tungsten arsenide W$_{2}$As$_{3}$ (#12), r²SCAN geometry, b < c < a setting / LAK + Boltzmann transport with a constant mean free path (remark: the same calculation in r2SCAN missed its lab check; a component's sign depends on the scattering that is assumed) / direction-averaged ordinary low-field Hall coefficient R$_{H}$ at 295 K (negative for electrons) 0.008 ×10⁻¹⁰ m³/C
hafnium copper silicide Hf$_{3}$Cu$_{4}$Si$_{4}$ (#71), r2SCAN-optimized geometry with lattice parameters a < b < c / r2SCAN + Boltzmann transport with a constant mean free path (remark: this method missed its lab check) / ordinary Hall coefficient for B ∥ a and ω$_{cτ}$ ≪ 1 at 295 K (R$_{H}$ < 0 for electrons) -0.946 ×10⁻¹⁰ m³/C / ordinary R$_{H}$ (B ∥ b, B → 0, 295 K) 2.72 ×10⁻¹⁰ m³/C / low-field ordinary R$_{H}$ (295 K, H ∥ c) 5.52 ×10⁻¹⁰ m³/C / direction-averaged ordinary low-field Hall coefficient R$_{H}$ at 295 K (negative for electrons) 2.43 ×10⁻¹⁰ m³/C
palladium telluride Pd$_{3}$Te$_{2}$ (#63), relaxed using the r2SCAN functional, a the shortest axis and b the longest / LAK + Boltzmann transport with a constant relaxation time (remark: the same calculation in r2SCAN missed its lab check on Hall coefficients for a constant mean free path; a component's sign depends on the scattering that is assumed; so anisotropic that a polycrystal's value can lie far from the mean) / ordinary Hall coefficient for B ∥ a and ω$_{cτ}$ ≪ 1 at 295 K (R$_{H}$ < 0 for electrons) 1.14 ×10⁻¹⁰ m³/C / ordinary R$_{H}$ (B ∥ b, B → 0, 295 K) -0.049 ×10⁻¹⁰ m³/C / low-field ordinary R$_{H}$ (295 K, H ∥ c) 1.39 ×10⁻¹⁰ m³/C / direction-averaged ordinary low-field Hall coefficient R$_{H}$ at 295 K (negative for electrons) 0.828 ×10⁻¹⁰ m³/C
AlB2-type yttrium disilicide, DFT-r2SCAN optimised crystal structure / HSE06 + Boltzmann transport with a constant relaxation time (remark: the same calculation in r2SCAN missed its lab check on Hall coefficients for a constant mean free path; the lattice has imaginary phonons at 295 K in one or more functionals; the mean Hall coefficient's sign depends on the scattering that is assumed) / ordinary Hall coefficient for B ∥ a and ω$_{cτ}$ ≪ 1 at 295 K (R$_{H}$ < 0 for electrons) -0.586 ×10⁻¹⁰ m³/C / low-field ordinary R$_{H}$ (295 K, H ∥ c) 0.566 ×10⁻¹⁰ m³/C / direction-averaged ordinary low-field Hall coefficient R$_{H}$ at 295 K (negative for electrons) -0.202 ×10⁻¹⁰ m³/C
B2 ZrRu, DFT-r2SCAN optimised crystal structure / HSE06 + Boltzmann transport with a constant mean free path (remark: the same calculation in r2SCAN missed its lab check) / normal Hall coefficient at 295 K (low field, negative for n-type conduction) 3.01 ×10⁻¹⁰ m³/C
intermetallic PdBi$_{2}$ (#139) / RPBE + Boltzmann transport with electron-phonon scattering (remark: the same calculation in r2SCAN missed its lab check on Hall coefficients for a constant mean free path; without dispersion, so weakly bound layers or chains may lie too far apart; the lattice has imaginary phonons at 295 K in one or more functionals) / ordinary Hall coefficient for B ∥ a and ω$_{cτ}$ ≪ 1 at 295 K (R$_{H}$ < 0 for electrons) -0.769 ×10⁻¹⁰ m³/C / low-field ordinary R$_{H}$ (295 K, H ∥ c) -1.20 ×10⁻¹⁰ m³/C / direction-averaged ordinary low-field Hall coefficient R$_{H}$ at 295 K (negative for electrons) -0.911 ×10⁻¹⁰ m³/C / 295 K Hall mobility calculated from directional means (phonon scattering only) 2.9 cm²/(V s)
niobium nickel arsenide NbNiAs (#62), crystal structure from r2SCAN, cell edges b, a, c in order of increasing length / LAK + Boltzmann transport with a constant relaxation time (remark: the same calculation in r2SCAN missed its lab check on Hall coefficients for a constant mean free path) / ordinary Hall coefficient for B ∥ a and ω$_{cτ}$ ≪ 1 at 295 K (R$_{H}$ < 0 for electrons) 13.1 ×10⁻¹⁰ m³/C / ordinary R$_{H}$ (B ∥ b, B → 0, 295 K) 31.3 ×10⁻¹⁰ m³/C / low-field ordinary R$_{H}$ (295 K, H ∥ c) -22.3 ×10⁻¹⁰ m³/C / direction-averaged ordinary low-field Hall coefficient R$_{H}$ at 295 K (negative for electrons) 7.39 ×10⁻¹⁰ m³/C
molybdenum digermanide (#62), crystal structure from r2SCAN, cell edges b, a, c in order of increasing length / HSE06 + Boltzmann transport with a constant mean free path (remark: the same calculation in r2SCAN missed its lab check; its Fermi surface is small, so slight doping could change this greatly; a component's sign depends on the scattering that is assumed) / ordinary Hall coefficient for B ∥ a and ω$_{cτ}$ ≪ 1 at 295 K (R$_{H}$ < 0 for electrons) 77.9 ×10⁻¹⁰ m³/C / ordinary R$_{H}$ (B ∥ b, B → 0, 295 K) -68.6 ×10⁻¹⁰ m³/C / low-field ordinary R$_{H}$ (295 K, H ∥ c) -44.2 ×10⁻¹⁰ m³/C / direction-averaged ordinary low-field Hall coefficient R$_{H}$ at 295 K (negative for electrons) -11.7 ×10⁻¹⁰ m³/C
lanthanum palladium antimonide LaPdSb$_{2}$ (#129), DFT-r2SCAN optimised crystal structure / HSE06 + Boltzmann transport with a constant mean free path (remark: the same calculation in r2SCAN missed its lab check; without dispersion, so weakly bound layers or chains may lie too far apart; the mean Hall coefficient's sign depends on the scattering that is assumed; so anisotropic that a polycrystal's value can lie far from the mean) / ordinary Hall coefficient for B ∥ a and ω$_{cτ}$ ≪ 1 at 295 K (R$_{H}$ < 0 for electrons) 4.26 ×10⁻¹⁰ m³/C / low-field ordinary R$_{H}$ (295 K, H ∥ c) 3.98 ×10⁻¹⁰ m³/C / direction-averaged ordinary low-field Hall coefficient R$_{H}$ at 295 K (negative for electrons) 4.17 ×10⁻¹⁰ m³/C
A15 V$_{3}$Co, DFT-r2SCAN optimised crystal structure / HSE06 + Boltzmann transport with a constant relaxation time (remark: the same calculation in r2SCAN missed its lab check on Hall coefficients for a constant mean free path) / normal Hall coefficient at 295 K (low field, negative for n-type conduction) 3.36 ×10⁻¹⁰ m³/C
Mg3Pt2Al (Fd-3m), r2SCAN structure / HSE06 + Boltzmann transport with a constant mean free path (remark: the same calculation in r2SCAN missed its lab check) / normal Hall coefficient at 295 K (low field, negative for n-type conduction) -0.271 ×10⁻¹⁰ m³/C
Lu5Ge3 (P63/mcm), r2SCAN structure / r2SCAN with spin–orbit coupling + Boltzmann transport with a constant mean free path (remark: the same calculation in r2SCAN missed its lab check) / ordinary Hall coefficient for B ∥ a and ω$_{cτ}$ ≪ 1 at 295 K (R$_{H}$ < 0 for electrons) -7.48 ×10⁻¹⁰ m³/C / low-field ordinary R$_{H}$ (295 K, H ∥ c) -21.3 ×10⁻¹⁰ m³/C / direction-averaged ordinary low-field Hall coefficient R$_{H}$ at 295 K (negative for electrons) -12.1 ×10⁻¹⁰ m³/C
barium gallium germanide BaGaGe (#194), DFT-r2SCAN optimised crystal structure / HSE06 + Boltzmann transport with a constant relaxation time (remark: the same calculation in r2SCAN missed its lab check on Hall coefficients for a constant mean free path; a component's sign depends on the scattering that is assumed) / ordinary Hall coefficient for B ∥ a and ω$_{cτ}$ ≪ 1 at 295 K (R$_{H}$ < 0 for electrons) -0.051 ×10⁻¹⁰ m³/C / low-field ordinary R$_{H}$ (295 K, H ∥ c) -4.46 ×10⁻¹⁰ m³/C / direction-averaged ordinary low-field Hall coefficient R$_{H}$ at 295 K (negative for electrons) -1.52 ×10⁻¹⁰ m³/C
LuNiSi2 (Cmcm), r2SCAN structure, axes a < c < b / r2SCAN + Boltzmann transport with a constant relaxation time (remark: this method missed its lab check on Hall coefficients for a constant mean free path; a component's sign depends on the scattering that is assumed) / ordinary Hall coefficient for B ∥ a and ω$_{cτ}$ ≪ 1 at 295 K (R$_{H}$ < 0 for electrons) 2.99 ×10⁻¹⁰ m³/C / ordinary R$_{H}$ (B ∥ b, B → 0, 295 K) -0.115 ×10⁻¹⁰ m³/C / low-field ordinary R$_{H}$ (295 K, H ∥ c) 1.75 ×10⁻¹⁰ m³/C / direction-averaged ordinary low-field Hall coefficient R$_{H}$ at 295 K (negative for electrons) 1.54 ×10⁻¹⁰ m³/C
yttrium platinum germanide YPtGe (#62), crystal structure from r2SCAN, cell edges b, a, c in order of increasing length / PBEsol + Boltzmann transport with a constant relaxation time (remark: the same calculation in r2SCAN missed its lab check on Hall coefficients for a constant mean free path; a component's sign depends on the scattering that is assumed; so anisotropic that a polycrystal's value can lie far from the mean) / ordinary Hall coefficient for B ∥ a and ω$_{cτ}$ ≪ 1 at 295 K (R$_{H}$ < 0 for electrons) 7.38 ×10⁻¹⁰ m³/C / ordinary R$_{H}$ (B ∥ b, B → 0, 295 K) 0.931 ×10⁻¹⁰ m³/C / low-field ordinary R$_{H}$ (295 K, H ∥ c) 3.56 ×10⁻¹⁰ m³/C / direction-averaged ordinary low-field Hall coefficient R$_{H}$ at 295 K (negative for electrons) 3.96 ×10⁻¹⁰ m³/C
Ti5CuSb3 (P63/mcm), r2SCAN structure / PBEsol + Boltzmann transport with a constant mean free path (remark: the same calculation in r2SCAN missed its lab check; so anisotropic that a polycrystal's value can lie far from the mean) / ordinary Hall coefficient for B ∥ a and ω$_{cτ}$ ≪ 1 at 295 K (R$_{H}$ < 0 for electrons) 5.43 ×10⁻¹⁰ m³/C / low-field ordinary R$_{H}$ (295 K, H ∥ c) -18.5 ×10⁻¹⁰ m³/C / direction-averaged ordinary low-field Hall coefficient R$_{H}$ at 295 K (negative for electrons) -2.56 ×10⁻¹⁰ m³/C